| crystal | symmetry | theory | remark | result |
|---|---|---|---|---|
| Hf2Pd2Ag2InAl | P-4m2 | DFT (r2SCAN) | - | volume per atom 17.5 Å³/atom |
| CaZrSb2 | R-3m | r2SCAN+rVV10 | - | mean Bader charge on calcium atoms 1.39 e; mean Bader charge on zirconium atoms 1.61 e; mean Bader charge on antimony atoms -1.50 e |
| LiSr2Pt4Ge3 | P-4m2 | DFT (r2SCAN) | - | Pt–Ge nearest-neighbor distance 2.50 Å; Li–Pt nearest-neighbor distance 2.55 Å; Sr–Pt nearest-neighbor distance 3.28 Å |
| Ru4CoSc5 | P4/mmm | DFT (r2SCAN) | metallic, and in good metals electrons carry most of the heat | bulk/shear modulus ratio 2.34; vl 5.54 km/s; shear sound velocity 2.89 km/s; average sound velocity 3.23 km/s; ΘD 381 K; κL,min 0.99 W/mK |
| InNb4SiC2 | P-6m2 | DFT (r2SCAN) | - | optical dielectric constant (real part, 633 nm) 8.4; imaginary permittivity ε″ at 633 nm 22 |
| ordered La3In0.5Ga0.5 | P4/mmm | DFT (r2SCAN) | - | La 5d partial density of states at the Fermi level per eV per La atom 1.26; La 4f partial density of states at the Fermi level per eV per La atom 0.14; In 5s partial density of states at the Fermi level per eV per In atom 0.008; In 5p partial density of states at the Fermi level per eV per In atom 0.64; Ga 4s partial density of states at the Fermi level per eV per Ga atom 0.008; Ga 4p partial density of states at the Fermi level per eV per Ga atom 0.67 |
| CrO5As | P21/c | r2SCAN+U+rVV10 shifted to the HSE06 gap | - | direct optical absorption onset E_onset at 1 μm⁻¹ 3.14 eV; computed absorption onset relative to the band gap 0.08 eV; direct optical absorption onset E_onset at 10 μm⁻¹ 3.58 eV; coefficient of direct absorption for 589 nm light 0.00 per μm; theoretical maximum power conversion efficiency of a 0.5 μm thick solar cell from direct absorption 3.2 % |
| Fe3Zr5 | P4/mmm | DFT (r2SCAN) | - | volume magnetization μ0M 0.32 T; spin polarization ratio at the Fermi level -36 % |
| Ge2Te2Se | Cmc21 | r2SCAN+rVV10 | - | density 6.09 g/cc |
| Cs2MnI2Cl2 | C2/m | r2SCAN+U+rVV10 | - | electron mass parallel to the b-axis 0.79 m0; effective electron mass at 2° to the c direction 4.2 m0; effective mass of conduction electrons along a direction inclined 2° to the reciprocal lattice vector a* 6.8 m0 |
| SrNiIn5 | P4/mmm | DFT (r2SCAN) | - | electron occupation of the 3d subshell per nickel atom 8.9; Ni 3d-band center vs. EF (occupied states) -1.82 eV; electron occupation of the 5s subshell per indium atom 1.2; In 5s-band center vs. EF (occupied states) -5.35 eV; electron occupation of the 5p subshell per indium atom 2.1; In 5p-band center vs. EF (occupied states) -2.91 eV |
| Nb6FeRu5 | C2/m | DFT (r2SCAN) | - | maximum ρλ over the transport axes 21.5 ×10⁻¹⁶ Ω m² |
| Zr3Hf5Sc | P63/mcm | DFT (r2SCAN) | - | Hf–Zr nearest-neighbor distance 2.82 Å; shortest Hf–Hf distance 3.12 Å; shortest Sc–Sc distance 3.12 Å |
| BSeF | P21/m | r2SCAN+rVV10 | - | computed band gap Eg 2.35 eV |
| Na2Nb2O5Cl2 | I4/mmm | hybrid DFT (HSE06) | - | computed min. direct gap 3.55 eV; computed band gap including spin-orbit coupling 2.87 eV |
| Zn3Pd2La2 | C2/m | DFT (r2SCAN) | - | ε″ (interband, 3 eV) 8.9; ε″ (interband, 5 eV) 6.3 |